{"compound": "tetragonal BeMg3S4", "space_group": "I-42m, no. 121", "method": "PET-OMAD-S (machine-learned potential)", "lowest zone-centre optic mode frequency (negative when imaginary) [cm⁻¹]": 120.6}
{"compound": "WMoRhRu", "space_group": "Pmmm", "method": "PBEsol", "ΔHf [eV atom⁻¹]": -0.08}
{"compound": "Sr2NiSi3", "space_group": "Pmm2", "method": "PBEsol", "remark": "without LO-TO splitting", "highest phonon wavenumber at q = 0 (without LO–TO splitting) [cm⁻¹]": 430}
{"compound": "AgAl", "space_group": "Pm", "method": "LDA", "calculated band gap [eV]": 0.00}
{"compound": "rhombohedral KYSSe", "space_group": "R3m, no. 160", "method": "HSE06", "ρ_calc [g/cc]": 3.613, "⟨dNN⟩ [Å]": 2.913, "a [Å]": 4.114, "c-axis lattice parameter [Å]": 22.48, "mean distance between the potassium site and the 6 closest atoms [Å]": 3.254}
{"compound": "Sb2OS2", "space_group": "Cmc21", "method": "r2SCAN+D3(BJ)", "remark": "doubtful: it relaxed to a cell whose proportions differ from the given one's by over 8%", "ΔHf [eV atom⁻¹]": -0.64}
{"compound": "hexagonal TiNiC", "space_group": "P-62m, no. 189", "method": "SevenNet-l3i5 (machine-learned potential)", "elastic tensor component C44 [GPa]": 102.2, "VRH Poisson's ratio": 0.370, "speed of sound (longitudinal, polycrystalline) [km/s]": 6.335, "transverse elastic wave velocity in the polycrystal [km/s]": 2.877, "ΘD (elastic) [K]": 448.8}
{"compound": "RbLiWO4", "space_group": "I-4", "method": "HSE06", "ΔHf [eV atom⁻¹]": -2.27}